formula  case  method  remark  result
OH- and H-passivated Si(100)-2×1 with one of each per dimer, lined up on opposite sides of the dimer row  reaction O-H* + SiH2Cl2 → O-SiH2Cl* + HCl (first ligand exchange), 1.18 nm² cell  transition-state theory on rev-vdW-DF2//r2SCAN+rVV10  r2SCAN+rVV10 missed its lab check on barriers  log10 of the rate constant of crossing the barrier in s⁻¹ (from the adsorbed state, 300 °C) 8.0; log10 of the rate constant of crossing the barrier in s⁻¹ (from the adsorbed state, 400 °C) 8.5
GaN(0001), with OH on three in four of the top Ga atoms and H2O on the rest  reaction O-H* + Hf(NMe2)4 → O-Hf(NMe2)3* + HNMe2 (first ligand exchange), 1.05 nm² cell  transition-state theory on r2SCAN+rVV10  this method missed its lab check on barriers; a barrierless path may exist; a lower path may exist; the polar slab has an unscreened field  log10 of the rate constant of crossing the barrier in s⁻¹ (from the adsorbed state, 100 °C) 8.8; log10 of the rate constant of crossing the barrier in s⁻¹ (from the adsorbed state, 200 °C) 9.6; log10 of the rate constant of crossing the barrier in s⁻¹ (from the adsorbed state, 300 °C) 10.2; log10 of the rate constant of crossing the barrier in s⁻¹ (from the adsorbed state, 400 °C) 10.6
H-precovered 4H-SiC(000-1) surface with bilayer steps, bare only where the reaction needs open sites  reaction SiH3* + H* → SiH2* + H2(g) (elimination from an adsorbed fragment; the group's H leaves with the other site's H, and its Si atom bonds to that site) at an atom of a step's edge and a top atom bonded to it (Si-SiH3 and C-H), 2.62 nm² cell  transition-state theory on ωB97M-V//r2SCAN+rVV10  not checked against measurements  log10 of the rate constant of crossing the barrier in s⁻¹ (1100 °C) -1.6; log10 of the rate constant of crossing the barrier in s⁻¹ (1350 °C) 0.7; log10 of the rate constant of crossing the barrier in s⁻¹ (1600 °C) 2.3
clean InP(110) surface  reaction AsH2C(CH3)3(g) → AsHC(CH3)3* + H* (dissociative adsorption; AsHC(CH3)3 goes to the In atom and H to the P atom) at two bonded surface atoms (bare In and bare P), 1.47 nm² cell  transition-state theory on r2SCAN+rVV10  this method missed its lab check on barriers  log10 of the rate constant of crossing the barrier in s⁻¹ (from the adsorbed state, 400 °C) 5.2; log10 of the rate constant of crossing the barrier in s⁻¹ (from the adsorbed state, 550 °C) 6.6; log10 of the rate constant of crossing the barrier in s⁻¹ (from the adsorbed state, 700 °C) 7.5